Task: estimate the N12 result for Cd3SnSe3Te (Amm2).
Answer: calculated energy band gap 0.00 eV

Q: What does HSE06 give for Sr2CdSb2 (Cmc2_1) (on the lattice of Ba2CdSb2)?
A: The calculated energy band gap is 0.97 eV.

Task: estimate the rev-vdW-DF2 result for gold trichloride (AuCl3) (P2_1/c).
Answer: calculated energy band gap 1.02 eV

Q: What does SCAN give for Rb3NbO4 (I-42m)?
A: The calculated energy band gap is 3.64 eV.